DFT results

the (11-20) GaAl2Sb3 surface (P3m1) (6.6 Å film) was studied in GGA-PBE, where its E_vac − E_CBM equals 4.73 eV.

the (11-20) CuPt-ordered In0.5Ga0.5Sb surface (R3m) (4.5 Å film) was studied in HSE, where its E_vac − E_CBM equals 3.61 eV.